DFT results

r²SCAN run on PtIn4Ga [I41/amd, #141] finished: ε2 at 3 eV excluding the intraband (Drude) term = 9.8, ε2 at 5 eV excluding the intraband (Drude) term = 4.3